| Formula | Symmetry | Method | Computed Eg [eV] |
|---|---|---|---|
| AuAgAl2 | P4/mmm | HSE | 0.00 |